## bare (100) face of TiN, reaction [C6H5S]* + Mo(CO)6 → [C6H5S]Mo(CO)5* + CO at a full inhibitor layer of benzenethiol (bound by PhSH → C6H5S* + ½ H2; 2.8 per nm²), supercell area of 1.78 nm²
rev-vdW-DF2//r2SCAN+rVV10 results
remark: not checked against measurements; an unconfirmed saddle; its electronic state is in doubt
activation barrier (from the adsorbed state): 1.24 eV

## bare tungsten(110), reaction Zr(NMe2)4 → C8H23N4Zr* + H* (by C-H scission; Zr(NMe2)4 = tetrakis(dimethylamido)zirconium) at a full inhibitor layer of aniline (bound by aniline → C6H6N* + ½ H2; 2.7 per nm²), less one molecule per cell,, supercell area of 1.48 nm²
optB88-vdW//r2SCAN+rVV10 results
remark: not checked against measurements; its electronic state is in doubt
activation barrier (from the adsorbed state): 0.72 eV

## hydroxylated monoclinic HfO$_{2}$($\bar{1}$11) surface with 2.3 terminal and 2.3 bridging OH groups per nm², reaction HfCp(NMe2)3 → Hf(C5H5)(NMe2)2* + NMe2* (HfCp(NMe2)3 = (cyclopentadienyl)tris(dimethylamido)hafnium), supercell area of 1.31 nm²
optB88-vdW//r2SCAN+rVV10 results
remark: r2SCAN+rVV10 missed its lab check on barriers
activation barrier (from the adsorbed state): 0.40 eV
transition-state energy (relative to the separated reactants): -1.00 eV

## bare ruthenium(0001), reaction C2H5S* → C2H4 + SH* at a full inhibitor layer of diethyl sulfide (bound by Et2S → C2H5S* + C2H5*; 2.5 per nm²), supercell area of 1.57 nm²
r2SCAN+rVV10 results
remark: this method missed its lab check on layers' densities and losses; the reference surface relaxed to a lower form
activation barrier: 1.57 eV
reaction energy (to the adsorbed products): 1.29 eV
reaction energy (to the separated products): 1.59 eV
desorption energy of the gaseous product: 0.30 eV

## bare β-Mo2N(001), reaction HfCl4 → HfCl3* + Cl*, 1.44 nm² cell
optB88-vdW//r2SCAN+rVV10 results
remark: r2SCAN+rVV10 missed its lab check on barriers; its electronic state is in doubt; r2SCAN+rVV10's magnetism here may be an artefact; the slab has a lower form
activation barrier (from the adsorbed state): 0.84 eV
transition-state energy (relative to the separated reactants): -2.68 eV

## amorphous Al2O3 with 7.2 OH per nm², reaction C6H15OSi* + H2 → C6H16OSi + H* at a full inhibitor layer of butyl(dimethylamino)dimethylsilane (bound by SiMe2(nBu)(NMe2) + H* → SiC6H15* + C2H7N; 2.7 per nm²), 1.11 nm² cell
rev-vdW-DF2//r2SCAN+rVV10 results
remark: r2SCAN+rVV10 missed its lab check on layers' densities and losses; one patch of a glass that a learned potential made; the slab has a lower form
activation barrier (from the adsorbed state): 1.83 eV
transition-state energy (relative to the separated reactants): 1.78 eV
reaction energy (from the separated reactants to the adsorbed products): 1.75 eV
reaction energy (from the separated reactants to the separated products): 2.08 eV
desorption energy of the gaseous product: 0.33 eV

## bare platinum(111), reaction [C5H4N]* + MoO2Cl2 → Cl* + [C5H4N]MoO2Cl* at a full inhibitor layer of pyridine (bound by pyridine → C5H4N* + ½ H2; 4.2 per nm²), supercell area of 1.67 nm²
rev-vdW-DF2//r2SCAN+rVV10 results
remark: not checked against measurements; an unconfirmed saddle; the adsorbed precursor is ionized, so this holds only at about one per cell
activation barrier (from the adsorbed state): 1.94 eV

## methylated amorphous SiO2 (a model of SiOCH), with 2.8 Si-CH3 and 1.4 OH per nm², carrying the product of O-H* + MoCp2H2 → O-MoH2(C5H5)* + CpH, reaction MoH2(C5H5)* + H2 → MoH3* + CpH, supercell area of 1.45 nm²
rev-vdW-DF2//r2SCAN+rVV10 results
remark: not checked against measurements; a higher saddle may lie on the way; an unconfirmed saddle; one patch of a glass that a learned potential made; the slab may have a lower form
activation barrier (from the adsorbed state): 0.78 eV
transition-state energy (relative to the separated reactants): 0.54 eV

## OH-terminated disordered RuO$_{2}$ layer on Ru(0001) at 3.8 OH/nm², modelling native ruthenium oxide, reaction O-H* + HfCpCl3 → O-Hf(C5H5)Cl2* + HCl (HfCpCl3 = trichloro(cyclopentadienyl)hafnium), supercell area of 1.57 nm²
rev-vdW-DF2//r2SCAN+rVV10 results
remark: r2SCAN+rVV10 missed its lab check on barriers; a higher saddle may lie on the way; a structure isn't fully relaxed; includes a change of the surface's moments; its electronic state is in doubt; one patch of a glass that a learned potential made; other bonds change too
activation barrier (from the adsorbed state): 1.42 eV

## NH$_{2}$- and H-passivated Si(100)-(2×1) with one of each on every dimer and the NH$_{2}$ groups lined up on a single side of the row, reaction N-H* + MoCl5 → N-MoCl4* + HCl, supercell area of 1.18 nm²
HSE06-D3(BJ)//r2SCAN+rVV10 results
remark: r2SCAN+rVV10 missed its lab check on barriers; a higher saddle may lie on the way; includes a rearrangement of the surface; the adsorbed molecule has a nearly broken bond; the saddle covers only part of the step; the saddle may be that of another motion
activation barrier (from the adsorbed state): 1.79 eV

## β-Si3N4(0001) with 6.0 OH and 6.0 NH per nm², carrying the product of Ru(chd)(CO)3 → Ru(chd)(CO)2* + CO, reaction Ru(chd)(CO)2* + H2 → RuH(CO)2(chd·H)* (and then RuC8H10O2 leaves to the gas), supercell area of 1.50 nm²
HSE06-D3(BJ)//r2SCAN+rVV10 results
remark: not checked against measurements; a higher saddle may lie on the way; a lower path may exist; an unconfirmed saddle; the adsorbed and transition states count from slightly different forms of the surface; the reference surface relaxed to a lower form; the saddle may be that of another motion; the slab has a lower form
activation barrier (from the adsorbed state): 0.84 eV
largest barrier from a minimum on the path itself: 1.09 eV